DFT results

According to hybrid DFT (HSE06), ZrNbO3N (P21) has a calculated least direct gap of 3.93 eV, a calculated band gap with spin-orbit coupling of 3.76 eV, a density of 6.08 g/cm³ and an energy above competing phases of 58 meV/atom.

According to DFT (r2SCAN), Lu2Hf2O7 (C2/m) has a volume of 15.6 Å³/atom.

At the DFT (r2SCAN) level, CsCuPTe2Se (P21/c) shows a bulk modulus of 15 GPa.

According to r²SCAN+rVV10, Ba4AgHgSnSb (R3m) has a formation energy of -0.81 eV/atom.

At the hybrid DFT (HSE06) level, ZnGe2Se (R3m) shows a least vertical distance from the electrons' band to the next, near its edge, in HSE06, up to 5 eV of 1.00 eV.

According to strained cells' stresses (r²SCAN+rVV10), AgHg2AlTe4 (I-42m) (temperature: 600, bands: hse06, carriers: electrons, doping: 19) has a longitudinal modulus, as AMSET was given it of 66 GPa.

According to r²SCAN+U, BiCoO(PO4) (P21/c) has a largest atomic moment of 2.61 μB, a magnetisation of 0.00 T and a lead of parallel spins over the best other order of -3 meV per magnetic atom.

At the DFT (r2SCAN) level, Cu2GeO3 (P-1) shows a density of 5.68 g/cm³, an energy above competing phases of 96 meV/atom and a cohesive energy of 4.44 eV/atom.

According to DFT (r2SCAN), Ti3N5 (I4/m) has a bulk modulus of 168 GPa.

At the rev-vdW-DF2 level, orthorhombic PdS2 (Pbca) shows a net magnetic moment of 0.00 μB/atom.

At the DFT (r2SCAN) level, a HfBeGa2(101) slab (P4/mmm) shows a work function of 4.12 eV.

At the r²SCAN+rVV10 level, a Cs2Rb2Te3S3(10-1) slab (P1) shows a surface energy of 0.26 J/m2.

According to Boltzmann equation in r²SCAN, Ca3Al2Si2Te2 (R-3m) (temperature: 300) (remark: without scattering by electrons) has a mean lattice thermal conductivity at 300 K by the Boltzmann equation in r2SCAN of 5.17 W/(m K), a lattice thermal conductivity in r2SCAN at 300 K in the worst direction of 3.26 W/(m K) and a ratio of the lattice thermal conductivity in r2SCAN at 300 K in the best direction to that in the worst of 1.9.

At the r²SCAN+rVV10 level, KCaCu2Sb2 (P-3m1) shows a net magnetic moment of 0.00 μB/atom.

At the r²SCAN+U+rVV10 level, a K5MnZrNbO5F6(001) slab (P-421m) (alternative termination) shows a surface energy of 0.73 J/m2.

At the DFT (r2SCAN) level, a Si3B2C6(10-14) slab (R-3c) shows a surface energy of 2.09 J/m2.

At the DFT (r2SCAN) level, a Zr6S(101) slab (F222) shows a surface energy of 1.56 J/m2.

At the DFT (r2SCAN) level, Mg6Zn3Ga (P63mc) shows a ratio of the second-greatest to the greatest of the three principal plasma energies of 0.92, a share of sunlight that a flat surface absorbs of 22 %, a transmittance of daylight through a film 10 nm thick of 14 %, a plasmonic quality −ε1/ε2 at 300 nm of 2.77, a reflectance at 300 nm of 81 % and a contrast of the reflectance between polarisations at 300 nm of 1 points.

According to a learned potential, on a structure that the potential relaxed and DFT didn't, ZrNiGe (F-43m) has a volume by a learned potential, on a structure that it relaxed and DFT didn't of 16.61 Å³ per atom, a formation energy by a learned potential, on a structure that it relaxed and DFT didn't of -0.811 eV per atom and an energy above rivals by a learned potential, on a structure that it relaxed and DFT didn't of 36 meV per atom.

At the Boltzmann equation in r²SCAN level, ZnIr2Se4 (Fd-3m) (temperature: 300) shows a mean lattice thermal conductivity in r2SCAN at 300 K of 17.0 W/(m K), a lattice thermal conductivity in its worst direction at 300 K by the Boltzmann equation in r2SCAN of 17.03 W/(m K), a ratio of the best direction's lattice thermal conductivity to the worst's at 300 K by the Boltzmann equation in r2SCAN of 1.00, a mean width of the phonons, as a share of their frequency, at 300 K by the Boltzmann equation in r2SCAN of 0.99 % and a share of the lattice thermal conductivity that is tunnelling between modes at 300 K by the Boltzmann equation in r2SCAN of 1.10 %.

According to hybrid DFT (HSE06), SnGeSi2 (I-42d) has a lattice thermal conductivity along a at 300 K by the Boltzmann equation in HSE06 of 59.10 W/(m K), a lattice thermal conductivity along b at 300 K by the Boltzmann equation in HSE06 of 59.10 W/(m K), a lattice thermal conductivity along c at 300 K by the Boltzmann equation in HSE06 of 52.78 W/(m K), a free path beyond which half of the heat is carried at 300 K by the Boltzmann equation in HSE06 of 717.3 nm, a mean lattice thermal conductivity with one isotope of each element at 300 K by the Boltzmann equation in HSE06 of 73.00 W/(m K) and a share of the heat-carrying phonons' scattering that is by four-phonon collisions at 300 K by the Boltzmann equation in HSE06 of 9.6 %.

According to r²SCAN+D4, from the optical spectrum, Y5ZrN4F4 (P2/m) has a plasma energy of the free electrons of 3.89 eV.

According to DFT (r2SCAN), LaSmCu2O4 (R-3m) (temperature: 300) has a lattice thermal conductivity along c at 300 K by the Boltzmann equation in r2SCAN of 10.97 W/(m K) and a rise in the lattice thermal conductivity in r2SCAN at 300 K with one isotope of each element of 0.9 %.

At the PBEsol, with HSE06's band energies level, ZnBe3Se4 (P-43m) shows an acoustic phonons' share of the holes' resistance, to the nearest 5% of 15 %, a momentum relaxation time of holes of 46 fs, a hole mobility from full matrix elements, along the best axis of 120 cm²/(V s), a size of the Seebeck coefficient with 10¹⁸ holes per cm³, by that model of 450 μV/K, a holes' density-of-states mass on HSE06's bands of 1.04 mₑ and a weighted hole mobility, the mobility times the density-of-states mass to the power 3/2 of 130 cm²/(V s).